DFT results

When double perovskite Ca2FeOsO6 is calculated with r2SCAN+U with independent particles and r2SCAN+U's gap, where absorption reaches 1 per μm (remark: by direct transitions alone, 0.53 eV above the indirect gap), the optical absorption edge taken at α = 1 μm⁻¹ is 1.57 eV. When monoclinic AgMgHgAlO4 in P2/m is calculated with r2SCAN with independent particles and HSE06's gap, where absorption reaches 1 per μm (remark: by direct transitions alone, 0.29 eV above the indirect gap), the optical absorption edge taken at α = 1 μm⁻¹ is 2.65 eV. When orthorhombic CuNb2HSe2S2 in Pmma is calculated with r2SCAN with independent particles and HSE06's gap, where absorption reaches 1 per μm (remark: by direct transitions alone, 0.85 eV above the indirect gap), the optical absorption edge taken at α = 1 μm⁻¹ is 1.61 eV. When orthorhombic copper scandium oxide CuScO3 in Pnma is calculated with r2SCAN+U+rVV10 with independent particles and r2SCAN+U+rVV10's gap, where absorption reaches 1 per μm (remark: by direct transitions alone, 0.04 eV above the indirect gap), the optical absorption edge taken at α = 1 μm⁻¹ is 1.40 eV. When alpha-Fe2O3 in R-3c (gap: own, wavelength: 310, thickness: 200) is calculated with r2SCAN+U with independent particles and r2SCAN+U's gap, where absorption reaches 1 per μm (remark: by direct transitions alone, 0.04 eV above the indirect gap), the optical absorption edge taken at α = 1 μm⁻¹ is 2.48 eV. When Ca2La2TaNbV2O12 in Pc (gap: own, wavelength: 589, thickness: 30) is calculated with r2SCAN+U with independent particles and r2SCAN+U's gap, where absorption reaches 1 per μm (remark: by direct transitions alone, 0.21 eV above the indirect gap), the optical absorption edge taken at α = 1 μm⁻¹ is 1.35 eV. When SrSb4Te6I2 in C2221 is calculated with an independent-particle absorption spectrum (r2SCAN, shifted to HSE06's gap) (remark: by direct transitions alone, 0.18 eV above the indirect gap), the optical absorption edge taken at α = 1 μm⁻¹ is 1.31 eV. We ran r2SCAN+U with independent particles and r2SCAN+U's gap, where absorption reaches 1 per μm on monoclinic Sr2La2TaNbV2O12 in Pc (gap: own, wavelength: 589, thickness: 30) (remark: by direct transitions alone, 0.26 eV above the indirect gap) and found that its optical absorption edge taken at α = 1 μm⁻¹ is 1.36 eV. We ran r2SCAN+U with independent particles and r2SCAN+U's gap, where absorption reaches 1 per μm on orthorhombic calcium titanium oxide CaTi2O4 in Cmcm and found that its optical absorption edge taken at α = 1 μm⁻¹ is 1.52 eV. When monoclinic indium aluminum telluride InAl3Te6 in Pm (gap: HSE06, wavelength: 589, thickness: 500) is calculated with r2SCAN with independent particles and HSE06's gap, where absorption reaches 1 per μm (remark: 0.30 eV above the gap), the optical absorption edge taken at α = 1 μm⁻¹ is 1.79 eV. We ran r2SCAN with independent particles and r2SCANh's gap, where absorption reaches 1 per μm on monoclinic lanthanum titanium oxide La2Ti3O9 in P2_1/m (gap: own, wavelength: 589, thickness: 500) (remark: by direct transitions alone, 0.25 eV above the indirect gap) and found that its optical absorption edge taken at α = 1 μm⁻¹ is 3.79 eV. When hexagonal Dy9S8F11 in P6_3/mmc is calculated with r2SCAN+rVV10 with independent particles and HSE06's gap, where absorption reaches 1 per μm, the optical absorption edge taken at α = 1 μm⁻¹ is 3.34 eV. We ran r2SCAN with independent particles and HSE06's gap, where absorption reaches 1 per μm on Hg2TaNbO6 in P3 (remark: by direct transitions alone, 0.36 eV above the indirect gap) and found that its optical absorption edge taken at α = 1 μm⁻¹ is 3.60 eV. When monoclinic zinc gallium telluride Zn9Ga4Te11 in Cm (gap: HSE06, wavelength: 589, thickness: 500) is calculated with r2SCAN with independent particles and HSE06's gap, where absorption reaches 1 per μm, the optical absorption edge taken at α = 1 μm⁻¹ is 0.89 eV. When orthorhombic magnesium tungsten oxide Mg6WO8 in Cmmm is calculated with r2SCAN with independent particles and G0W0's gap, where absorption reaches 1 per μm (remark: by direct transitions alone, 0.43 eV above the indirect gap), the optical absorption edge taken at α = 1 μm⁻¹ is 2.91 eV. We ran an independent-particle absorption spectrum (r2SCAN+rVV10, shifted to HSE06's gap) on orthorhombic thallium barium selenide Tl4BaSe7 in Pmn2_1 (remark: by direct transitions alone, 0.16 eV above the indirect gap) and found that its optical absorption edge taken at α = 1 μm⁻¹ is 1.15 eV.